DFT results

Q: What does DFT-r2SCAN give for CaMgCu in No. 63?
A: The D(EF) is 0.51 per eV per atom.

Task: estimate the DFT-r2SCAN result for CeZnSn in No. 194.
Answer: D(EF) 0.12 per eV per atom

Task: estimate the DFT-r2SCAN result for Ca2Au2Ga3 in No. 12.
Answer: D(EF) 0.42 per eV per atom

Task: estimate the DFT-r2SCAN result for DyTl3 in No. 221.
Answer: D(EF) 0.47 per eV per atom

Task: estimate the DFT-r2SCAN result for Rh4Ge3P in No. 6.
Answer: D(EF) 0.25 per eV per atom

Task: estimate the DFT-r2SCAN result for YbAg2 in I4/mmm.
Answer: D(EF) 1.09 per eV per atom

Task: estimate the DFT-r2SCAN result for MgPd6Cu5 in No. 65.
Answer: D(EF) 0.24 per eV per atom

Q: What does DFT-r2SCAN give for Ba2Ag4GaSn3 in No. 115?
A: The D(EF) is 0.47 per eV per atom.

Q: What does r²SCAN+U give for Ag2Cu2F7 in No. 12?
A: The D(EF) is 0.19 per eV per atom.

Q: What does DFT-r2SCAN give for Ba3Mg2Ag7 in No. 166?
A: The D(EF) is 0.40 per eV per atom.

Task: estimate the r²SCAN+rVV10 result for Y8Au3Te4Se in No. 166.
Answer: D(EF) 0.68 per eV per atom

Q: What does DFT-r2SCAN give for Ba3Pd3Pt in C2/m?
A: The D(EF) is 0.37 per eV per atom.

Q: What does DFT-r2SCAN give for Zr6VBi2 in No. 189?
A: The D(EF) is 0.70 per eV per atom.

Task: estimate the DFT-r2SCAN result for Hf4Ti2In3N3 in No. 15.
Answer: D(EF) 0.42 per eV per atom

Task: estimate the DFT-r2SCAN result for Sc3HfC2Se2 in No. 156.
Answer: D(EF) 0.29 per eV per atom

Task: estimate the DFT-r2SCAN result for Ca2ScRh7P3 in No. 119.
Answer: D(EF) 0.52 per eV per atom

Q: What does DFT-r2SCAN give for YIr2GaSi in No. 129?
A: The D(EF) is 0.54 per eV per atom.

Task: estimate the DFT-r2SCAN result for Tm2Co2Al in No. 71.
Answer: D(EF) 0.72 per eV per atom

Task: estimate the DFT-r2SCAN result for UTaB4 in No. 191.
Answer: D(EF) 0.36 per eV per atom

Task: estimate the DFT-r2SCAN result for Fe2PtO in No. 5.
Answer: D(EF) 0.30 per eV per atom

Task: estimate the DFT-r2SCAN result for BaY4Au5 in No. 123.
Answer: D(EF) 0.61 per eV per atom

Task: estimate the DFT-r2SCAN result for Ca4In3Sn in P4/mmm.
Answer: D(EF) 0.43 per eV per atom

Task: estimate the DFT-r2SCAN result for Rb2LiZnF6 in No. 166.
Answer: D(EF) 0.74 per eV per atom

Q: What does DFT-r2SCAN give for HfZr4C4 in No. 87?
A: The D(EF) is 0.24 per eV per atom.

Q: What does DFT-r2SCAN give for Ag2AuBi in No. 63?
A: The D(EF) is 0.28 per eV per atom.

Q: What does DFT-r2SCAN give for Y2PtAu3 in No. 25?
A: The D(EF) is 0.62 per eV per atom.

Task: estimate the DFT-r2SCAN result for Ba5Ni in No. 8.
Answer: D(EF) 0.36 per eV per atom

Q: What does DFT-r2SCAN give for Mn5PdPt6 in No. 71?
A: The D(EF) is 0.39 per eV per atom.

Task: estimate the DFT-r2SCAN result for NdNiGe2 in No. 63.
Answer: D(EF) 0.42 per eV per atom

Q: What does r²SCAN+rVV10 give for SnTe2 in P-3m1?
A: The D(EF) is 0.32 per eV per atom.

Q: What does DFT-r2SCAN give for Sc5S7 in No. 12?
A: The D(EF) is 0.17 per eV per atom.

Task: estimate the r²SCAN+rVV10 result for Ac5U2S12 in No. 12.
Answer: D(EF) 0.075 per eV per atom